First-principles data

MnMoV₂ (space group Fm3̄m, No. 225), substitutional Zn impurity at the Mn site (Zn(Mn)), 1/8 substitution; DFT (PBEsol); substitution energy E_sub: 1.03 eV